A Cl atom (bonded to Al, and to Al of the surface; Cl-Al 2.61 Å, Cl-surface Al 2.18 Å) of intact adsorbed AlCl3 on clean amorphous Al2O3 surface (adsorbed at an areal density of 0.90/nm²) was studied in PBEsol ΔSCF on r2SCAN+rVV10 geometries (remark: not checked against measurements; one small patch, and a learned potential made the glass; partly dissociated, with a bond stretched by over 18%; a bond of the surface opens), where its ΔBE(Cl 2p3/2) vs. Cl bonded to Al in AlCl3(g) equals -0.97 eV.
Fe_Al in AlN (charge -1, spin 2, about Cs symmetry, nucleus: Al with 4 N at 1.86 to 1.90 Å, 3.05 Å from the atom with the most spin) was studied in HSE06 (remark: the isotropic part lacks core polarization), where its ²⁷Al Fermi contact coupling A_iso equals 3.08 MHz and its ²⁷Al anisotropic hyperfine constant b (A∥ = a + 2b) equals 0.70 MHz.
the gas-phase dissociative ionization e⁻ + TeH(OtBu) → TeH + OtBu⁺ (rearranged) + 2 e⁻ was studied in PBE0-D3(BJ)//ωB97X-D3(BJ) (remark: not checked against measurements), where its 0 K thermochemical limit for the reaction equals 7.89 eV.
Within PBEsol + non-self-consistent spin-orbit coupling on rescaled r2SCAN geometries, a substrate-free layer, 0.64 nm thick, parallel to the (110) plane of HfN (Fm-3m) (4 atomic layers thick, [001] transport direction, T = 300 K) (remark: not checked against measurements; functionals differ widely on its moments; very sensitive to the Fermi level; run without spin, though it may be magnetic) is found to have a width-normalised Sharvin conductance G_Sh/W of 4.14 G₀/nm, a ballistic conductance per unit cross-sectional area of 0.506 ×10¹⁵ S/m², a ballistic conductance per area normalized to the bulk value of 0.482 and a conductivity relative to bulk at the same constant relaxation time of 0.261.
Within r2SCAN + one-dimensional multiphonon theory with HSE06 coupling, Ga on Si's site next to interstitial H in 4H-SiC (P63mc) (on the quasi-cubic site of Si, net spin 1 μB at charge -1 and 0 μB at charge -2) (remark: one charge is never the lowest (negative U); the pair isn't bound at some charges; such values missed their lab check badly, and real capture can be far faster) is found to have a direct nonradiative multiphonon electron capture cross section at T = 300 K, initial charge state -1 of 4.6e-18 cm².
H transfer to the surface (SiH2I2* → SiHI2* + H*) on the Si-terminated NiSi2(111) slab with a preadsorbed Cl layer of 8.7 atoms nm⁻² (slab cell with a surface area of 1.15 nm²) was studied in r2SCAN+rVV10//rev-vdW-DF2 (remark: the same calculation in rev-vdW-DF2 missed its lab check on clean surfaces' barriers; the surface itself rearranges; an adsorbed state may be short-lived; the layer rearranges into a higher form than its reference, and a lower one may exist), where its transition-state energy relative to the separately adsorbed products equals 1.16 eV.
Within r2SCAN, amorphous W4N with one added Be atom (geometry-optimized from the largest cavities, site average) (remark: a learned potential made the glass) is found to have a magnetic moment on Be at the transition state for the lowest-energy-barrier hop of 0 Bohr magnetons and a minimum Be–neighbour separation at the saddle point of the most facile hop of 1.83 angstrom.
an anatase cell of 16 TiO2 units with 1 Y and 1 V occupying Ti positions (energetically preferred among sampled configurations, mechanically free, P1 structure, axes a ≤ b of the anatase parent cell) was studied in PBEsol (remark: not checked against measurements), where its a-axis lattice constant equals 3.778 angstrom, its cell parameter along the b axis equals 3.793 angstrom, its lattice constant c equals 9.733 angstrom, its V_f.u. equals 34.87 Å^3 and its maximum deviation of the cell angles from 90° equals 0.6 deg.
The band of the symmetric Mo-F stretch of F bonded to three Mo (one mode per cell) at the reacting site after the step WF6 → WF5* + F* on bare Mo(110) surface (1.1 nm² per periodic cell) was studied in PBEsol (remark: such values missed their lab check in r2SCAN+rVV10; the product may have lower forms), where its harm. freq. equals 405 cm^-1.
Within HSE06, an N vacancy with added 2 F near the interface of Si3N4 on the polar faces of GaN (1.2 Å into the amorphous Si3N4 from interface 1, the Ga face, (0001), of GaN against Si3N4) (remark: one site in one model) is found to have a net spin polarization N↑ − N↓ in charge state +1 of 0.00 Bohr magnetons.
Within PBEsol, Ir 3-mer on clean Si(100) reconstructed p(2×2) with buckled dimers (most stable structure found, including reactions with the surface) (remark: the same calculation in r2SCAN+rVV10 missed its lab check; an atom lies within the surface; the lowest form lies wholly beneath the top layer; another search's cluster is lower in this method; it reacts with the surface, and a lower structure may well be missing) is found to have a binding energy per atom relative to isolated adatoms (positive = bound) of 0.70 eV and a ΔE per atom relative to bulk metal of -0.37 eV.
[TaO(C6H4O2)(OH)2(H2O)]⁻ = [TaO(C6H4O2)(OH)3]²⁻ + H⁺ (aqueous) (ligand, in any protonation state: catecholate) was studied in ωB97M-V/C-PCM//B3LYP-D4 with no outer waters and a literature proton hydration energy (remark: the same calculation in ωB97M-V/SMD missed its lab check), where its acidity constant pK_a at 25 °C equals 11.9.
Within HSE06, a Sr_Hf-Vac_O pair in ZrHfO4 (Pc) (polar orthorhombic phase, Hf and Zr in alternate (001) planes, charge +1, spin 1/2, on the O site with 2 Hf and 1 Zr at a mean 2.11 Å, about C1 symmetry, nucleus: O with 2 Zr at 2.07 to 2.09 Å, 1 O at 2.20 Å, 1 Sr at 2.65 Å and 1 Hf at 2.83 Å, with the most spin) (remark: this charge is never the stable one) is found to have a principal component of A(¹⁷O) with the smallest absolute value of 24.5 MHz, an intermediate-magnitude principal value of the ¹⁷O hyperfine tensor of 25.7 MHz, a principal component of A(¹⁷O) with the largest absolute value of -207 MHz and a core spin-polarisation contribution to A_iso(¹⁷O) of 66.7 MHz.
a single Pd-for-Rh substitution 2.3 Å under the mixed Al–Rh termination of RhAl(110) was studied in r2SCAN+rVV10 on rescaled rev-vdW-DF2 geometries (remark: the same calculation in rev-vdW-DF2 missed its lab check on pure metals), where its substitutional energy of Pd at the Rh site (μ_Pd and μ_Rh from the pure solids) equals 0.42 eV and its solute segregation energy (zero at the corresponding site 4.3 Å deep, negative where this site is more stable) equals -0.26 eV.
the reaction Ni(CH3CH(CH2)NCHCHNCH(CH3)CH3)(iPr-dad)* → Ni(iPr-dad)* + CH3CH(CH2)NCHCHNCH(CH3)CH3* on Al-terminated NiAl(100) (iPr-dad: 1,4-diisopropyl-1,4-diazabutadiene) was studied in rev-vdW-DF2 (remark: the saddle has no imaginary mode on a rigid slab; DFT didn't follow the whole path), where its Ni-N bond length in the transition state (breaking bond) equals 3.06 angstrom, its net adsorbate charge at the transition state from Bader analysis equals -4.81 e and its ZPE correction to the forward barrier equals -0.02 eV.
Within B3LYP-D4/C-PCM, the cleavage of the Al–Sb bond by HF in water for the AlCl2(H2O)-SbH2 cluster model of AlSb (3 additional explicit waters, etchant concentration 1 mol/L, via initial coordination of the entering group to the metal) (remark: this method missed its lab check; the metal has fewer neighbors than in many solids, so may react far more easily than its film; the metal may hold too few waters; ωB97M-V's barriers on metals are below measured ones) is found to have a G(top) − G(bottom) at 25 °C for the two points that set the ωB97M-V barrier of 65.5 kJ mol⁻¹.
Within r2SCAN, a Si_Hf-Ti_Hf pair in monoclinic HfO2 (ground-state structure at each charge state q) (remark: not checked against measurements) is found to have a charge-state -1 relaxation volume, Fermi level pinned to the valence band edge of 0.6 Å^3 and a relaxation volume in charge state -1 with the Fermi level at the conduction band minimum of -0.3 Å^3.
the loss of one F atom from adsorbed SiHF2 to the Co/Si-terminated CoSi2(110) surface, leaving SiHF* and F* was studied in rev-vdW-DF2 (remark: this method missed its lab check), where its energy barrier for the surface reaction from the adsorbed initial state equals 0.65 eV.
Within HSE06-D3(BJ)//r2SCAN+rVV10, the reaction ScBr* + F* + SiBr4(g) → ScBr2* + SiFBr3(g) at a top Sc atom (originally bonded to 6 F) on ScF3(100) surface at a six-coordinate site (1.62 nm² slab cell) (remark: not checked against measurements) is found to have a reaction energy for uptake of the ligand of -0.41 eV.
Within rev-vdW-DF2, the band of the bend of OH bonded to Si (mixed with the Si-O stretch of OH bonded to Si; motion of the slab's own bonds; one mode per cell) at the reacting site before the step O-H* + SiMe3(NMe2) → O-SiMe3* + HNMe2 on α-cristobalite SiO2(101) with 2.4 OSiMe3 and 2.4 OH per nm² (1.6 nm² cell) (remark: not checked against measurements; one of several forms of this termination; less sure, as it couples to atoms that were held) is found to have an I_IR per cell (E ⊥ surface) of 93 km/mol.
a near-interface Ga vacancy, Al2SiO5 on (0001) GaN (GaN side of interface 1, the Ga-face (0001) of GaN facing Al2SiO5, 6.1 Å in, 4 N neighbours) was studied in HSE06 (remark: one site in one model; this method missed its lab check), where its (0/-1) charge transition level above the VBM of GaN equals 1.41 eV, its E_CBM(GaN) − ε(0/-1) equals 1.80 eV, its Fermi level above the amorphous Al2SiO5 VBM at which charge states 0 and -1 have equal formation energy equals 2.20 eV, its (0/-1) charge transition level below the CBM of amorphous Al2SiO5 equals 3.52 eV, its (-1/-2) charge transition level above the VBM of GaN equals 1.84 eV and its E_CBM(GaN) − ε(-1/-2) equals 1.37 eV.
MgZnO2 (Pmc21) with Sb on 3.12% of the Mg sites (6.6×10²⁰ cm⁻³) (ordered alloy, periodic array of neutral dopants, at the undoped r2SCAN lattice, no spin-orbit coupling) was studied in r2SCAN (remark: not checked against measurements), where its dopant-induced shift of the lowest CBM sublevel equals -2.022 eV, its spectral weight carried by the lowest level arising from the conduction-band-edge splitting equals 9 %, its conduction band edge shift ΔE_c on doping (second-lowest split level) equals 0.147 eV and its spectral weight of the second-lowest level formed by splitting of the conduction band edge E_c equals 88 %.
Within HSE06//r2SCAN+rVV10, initially bare MgO(100), after replacing 5.7 O per nm² by S (1.41 nm² cell) (remark: a rebuilt layer, which a real surface needn't reach) is found to have a highest occupied state of the slab's upper half relative to the vacuum level of -6.74 eV and a lowest unoccupied eigenvalue of the upper half of the slab, aligned to the vacuum level of -2.24 eV.
Within HSE06 on r2SCAN geometries, a Ga atom (neighbours O at 1.85, 1.85 and 1.90 Å; nearest metal Ga at 3.03 Å; 2.02 Å from the defect) with the most spin in its sphere at an O vacancy holding one H (charge 0; as H on metal; the missing O was bonded to 2 In, 1 Ga and 1 Zn; nearest metals Zn at 1.9 Å, Ga at 2.0 Å, In at 2.5 Å, In at 3.0 Å and In at 3.6 Å) in In-Ga-Zn oxide (amorphous, 3:2:1 metal atomic ratio) (remark: not checked against measurements; a learned potential made the glass; it may ionize in a larger cell; this method's Ga and In couplings were 30 to 70% too small in two measured radicals; the isotropic part lacks core polarization; this form is never the stable one in HSE06) is found to have a ⁶⁹Ga isotropic HFC constant of 2652 MHz, a ⁶⁹Ga principal HFCC (smallest in magnitude) of 2585 MHz, a ⁶⁹Ga hyperfine coupling A_yy (intermediate-magnitude principal value) of 2587 MHz and a largest-magnitude principal value of the ⁶⁹Ga hyperfine tensor of 2785 MHz.